{"formula": "α-cristobalite SiO₂(101) at a hydroxyl coverage of 4.9 nm⁻² (one OH per silanol Si)", "case": "reaction O-SiH3* + MeOH → O-SiH2(OMe)* + H2 (co-reactant's ligand exchange; following O-H* + SiH3(NiPr2) → O-SiH3* + HNiPr2; the grafted Si is bonded to one O of the surface), 1.63 nm² cell", "xc": "r2SCAN+rVV10", "imaginary wavenumber of the transition state (lower limit) [cm-1]": 947}
{"formula": "hydroxylated α-Al2O3(0001), with 15.3 bridging OH per nm²", "case": "reaction O-H* + O-Zr(NEtMe)3* → (O)2Zr(NEtMe)2* + HNEtMe (later ligand exchange; following O-H* + Zr(NEtMe)4 → O-Zr(NEtMe)3* + HNEtMe; the grafted Zr is bonded to one O and two OH of the surface), 1.37 nm² cell", "xc": "r2SCAN+rVV10", "remark": "so low a frequency is only rough", "imaginary wavenumber of the transition state (lower limit) [cm-1]": 198}
{"formula": "Si₀.₅Ge₀.₅(100)(2×1) with two H per dimer (one on each atom)", "case": "etch step (*Si)SiH3 → *SiH + SiH2(g) (SiH2 leaving; once the site has reacted with 2 H2), at the Si that starts bonded to H at 1.48, H at 1.48, H at 1.49 and Si at 2.35 Å, whose 1.48 Å bond breaks, whose 2.35 Å bond breaks, 1.22 nm² cell", "xc": "r2SCAN+rVV10", "remark": "one random arrangement of the alloy; the saddle covers only part of the step; so low a frequency is only rough", "lower bound for the imaginary wavenumber at the transition state [cm-1]": 163}
{"formula": "clean InP(110) slab", "case": "reaction In(CH3)3(g) → In(CH3)2* + CH3* (dissociative adsorption; In(CH3)2 goes to the P atom and CH3 to the In atom) at two top atoms that face each other across a trough (bare In and bare P), 1.47 nm² cell", "xc": "r2SCAN+rVV10", "remark": "the saddle covers only a later part of the step; the saddle may be that of another motion; so low a frequency is only rough", "imaginary wavenumber of the transition state (lower limit) [cm-1]": 73}
{"formula": "AlN(10-10) surface with one NH₂ bonded to each topmost Al atom and one H to each topmost N atom", "case": "reaction N-AlMeCl* + NH2 → N-AlMe(NH2)* + Cl (ligand's substitution by a radical; following N-H* + AlMe2Cl → N-AlMeCl* + CH4; the grafted Al is bonded to one N and one NH2 of the surface), 0.93 nm² cell", "xc": "r2SCAN+rVV10", "remark": "so low a frequency is only rough", "imaginary wavenumber of the transition state (lower limit) [cm-1]": 103}
{"formula": "Ge(110), with one H on each top Ge atom", "case": "etch step (*Ge)(*GeH)2Ge• + BCl3(g) → (*Ge)(*GeH)2GeCl + BCl2(g) (the dangling bond taking Cl from BCl3), 1.36 nm² cell", "xc": "r2SCAN+rVV10", "remark": "so low a frequency is only rough", "lower bound for the imaginary wavenumber at the transition state [cm-1]": 23}